Computed values

## theta-Al2O3 [C2/m], Fe migration by the interstitial mechanism, path: the lowest for long-range travel along one line, charge +3
DFT-HSE06 results
remark: not checked against measurements
migration energy barrier: 0.54 eV

## reaction MoH2Cp2* → MoH2(cyclo[CCHCHCHCH])(Cp)* + H* on Mo(321) precovered with 6.6 CO per nm², A = 1.67 nm²
harmonic transition-state theory on optB88-vdW//rev-vdW-DF2 results
remark: the same calculation in rev-vdW-DF2 missed its lab check on clean surfaces' barriers; an adsorbate's ring lies on the surface, and has nearly left its metal; the barrier may be too low, as DFT didn't follow the whole path; DFT didn't follow the whole path; may be too fast, as any rise to the separated fragments isn't counted
base-10 logarithm of the forward reaction rate constant in s⁻¹ at 200 °C: 5.9
base-10 logarithm of the forward reaction rate constant in s⁻¹ at 300 °C: 7.2
base-10 logarithm of the forward reaction rate constant in s⁻¹ at 400 °C: 8.0

## dissociation of adsorbed HCOOH into adsorbed CHOH and O on Rh(100)
RPBE//rev-vdW-DF2 results
remark: not checked against measurements
surface reaction energy ΔE, each adsorbate in its own cell: 0.35 eV

## amorphous Ga-Zn oxide (Ga:Zn = 1:2), O atom (neighbours Ga at 1.94 Å (which has 4 O), Zn at 1.99 Å (4 O), Zn at 2.04 Å (3 O), Ga at 2.10 Å (5 O); 2.61 Å from the defect) at interstitial H (charge -1; as H on metal; nearest metals Zn at 1.6 Å, Zn at 1.7 Å, Ga at 2.5 Å, Zn at 2.9 Å and Zn at 2.9 Å)
LAK on r2SCAN geometries results
remark: such values missed their lab check; a learned potential made the glass; usually not the lowest form at this charge; includes a lasting rearrangement of the glass
¹⁷O quadrupolar coupling constant C_Q: -2.29 MHz
asymmetry ηQ of the quadrupole coupling tensor: 0.31

## diamond cubic elemental silicon, Pt_Si–Na_i center, charge 0, spin 1/2, about C1 symmetry, nucleus: Si with 3 Si at 2.28 to 2.50 Å, 1 Pt at 2.37 Å and 1 Na at 2.56 Å, 2.37 Å from the atom with the most spin
r2SCAN on HSE06 geometries results
remark: the ground state is unsure; the isotropic part lacks core polarization
isotropic ²⁹Si hyperfine parameter A_iso: -27.1 MHz
anisotropic ²⁹Si hyperfine constant b (A∥ = a + 2b): -4.78 MHz

## an O vacancy in amorphous In-Zn oxide (In:Zn = 2:1), 168-atom sample no. 5
HSE06 (relaxed in HSE06) + transition-state theory with r2SCAN prefactors results
remark: a learned potential made the glass; not checked against measurements; corrected for the glass's own relaxation
log10 of the pre-exponential factor of the diffusion coefficient in cm²/s, q = +2, from 100 to 400 °C: -0.5

## Ti diffusion along the Σ9 (221)[1-10] symmetric tilt grain boundary in fcc Ir
DFT-PBEsol results
remark: the same calculation in r2SCAN missed its lab check
migration energy of the Ti–vacancy pair on Ir sites along [1-10]: 1.64 eV
migration energy of the Ti–vacancy pair on Ir sites along [11-4]: 2.14 eV
Ti interstitial/interstitialcy migration energy, [1-10] direction: 0.87 eV
Ti interstitial/interstitialcy migration energy, [11-4] direction: 1.97 eV

## HfZrO4 [Pc], S on O's site, on the O site with 1 Hf + 2 Zr neighbours at a mean 2.11 Å, net spin 0 μB at charge 0 and 1 μB at charge -1, in a metastable form at charge 0
DFT-HSE06 results
remark: the host also self-traps holes; such values missed their lab check
luminescence band width at 0 K for capture of a hole by the defect with charge -1: 0.52 eV

## IGZO [R3m, #160], Na_Ga, ordered model, q = -2, n_def = 1×10²⁰ cm⁻³, without phonon-carrier scattering
PBEsol (partly with r2SCAN force constants) + T-matrix and Boltzmann transport results
remark: the same calculation in r2SCAN missed its lab check on dopants that give free carriers; the real, disordered material conducts heat much less well
average mass-only phonon-defect scattering rate at 1.5 THz: 0.24 ns⁻¹

## aqueous conversion of [Sn(C3H2O4)2]²⁻ (seesaw, singlet, ligand bound by 4 carboxyl O) to [Sn(C3H2O4)2(H2O)]²⁻ (seesaw, singlet, ligand bound by 3 carboxyl O), balanced by liquid water; ligand, in any protonation state: malonate
LC-ωPBE-D3(BJ)/SMD//B3LYP-D4 with no outer waters results
remark: not checked against measurements
change in standard Gibbs free energy at 25 °C: 27.1 kJ/mol

## β-ZrF4(100) decorated with a single ZrF4 unit, reaction Zr* + F* + HI(g) → ZrI* + HF(g) at the added Zr atom (originally bonded to 6 F), cell area 1.54 nm²
rev-vdW-DF2//r2SCAN+rVV10 results
remark: not checked against measurements
energy of reaction for ligand uptake: 0.37 eV

## reaction 5 Al(CH3CH(CH2)CH3)3(g) + NiCp2(g) → NiAl3(s) + 2 Al(CH3CH(CH2)CH3)2Cp(g) + 11 CH3C(CH2)CH3(g) + 11/2 H2(g)
ωB97M-V with measured sublimation enthalpies and rev-vdW-DF2's formation energy of the solid results
remark: this method missed its lab check
ΔH_298K for the reaction: 4.46 eV